Calculated properties

With PBEsol, we obtain for ScYN2 [P3m1] a volume of 12.7 Å³/atom.
With r²SCAN, we obtain for AlGa2Sc3N6 [Cm] (at 4 GPa) a longest distance from N to its first shell of neighbours of 2.144 Å and a change in volume of -2.639 %.
Calculations on Ag2FBr [R-3m] with PBE yield a volume of 19.5 Å³/atom.
Experimentally, Zr0.5Ti0.5O2 (orthorhombic, Pbcn) has a density of 5.15 g/cm³ (theoretical density from unit cell). With PBEsol, we obtain for ordered Zr0.5Ti0.5O2 [Pc] a density of 5.202 g/cm³, a mean distance to the nearest neighbour of 1.913 Å, a lattice constant a of 4.946 Å, a lattice constant b of 4.947 Å, a lattice constant c of 5.332 Å and a β of the conventional cell of 96.41 °.